GAM run on tungsten telluride (WTe2) [P-6m2, No. 187], 2D slab, 1-layer-thick film finished: electron affinity (EA) = 3.4 eV
DFT-PBEsol run on Mg5Sb [Cmmm], (100) surface, 8.9 Å film finished: E_surf = 0.7 J/m2
EAM (force field) run on PdCo5 [P-3m1, No. 164] finished: elastic constant C44 = 58.32 GPa, ν_H = 0.352
r2SCAN+D3(BJ) run on InAlSi2S6 [P312, No. 149] finished: electron effective mass m* = 0.26 mₑ
r2SCAN+D3(BJ)-ATM run on La2GeI2 [R-3m, No. 166], 2D slab, 2 ML finished: cleaving energy = 0.2 J/m2
EV93 run on TiC2O6 [P21/c, No. 14] finished: mean clamped-ion dielectric constant = 4.045, directionally averaged long-wavelength refractive index = 2.011
TASK run on WLiFrO4 [I-4, No. 82], neutral Fr vacancy defect, 28-site supercell finished: computed largest energy gap near the Fermi level = 6.106 eV, computed energy gap between occupied and unoccupied states = 0.000 eV
r2SCAN+D3(BJ) run on ReMoS3Te [Pm, No. 6], 2D slab, 5 ML (remark: doubtful: the cells may differ in a second way, such as a distortion that only some of them made, so their differences needn't come from the stated change) finished: density of states within about 0.2 eV of the Fermi energy = 0.614 states/eV per atom
PET-OMat-S (machine-learned potential) run on PtTaSi [Pnma, No. 62] finished: average volume per atom = 15 Å3/atom
MACE-MPA-0 (machine-learned potential) run on TiScGe4 [Amm2, No. 38], (010) surface, film thickness 3.7 Å finished: E_surf = 1.2 J/m2
HSE12 run on TlRb2Br3 [Immm, No. 71], (010) surface, film thickness 10.1 Å finished: electron affinity (EA) = 1.3 eV
optB88-vdW run on Ca3Ir2Ge4 [C2/m], (010) surface, 8.6 Å film (remark: doubtful: it includes the strain energy of another functional's geometry) finished: E_surf = 1.0 J/m2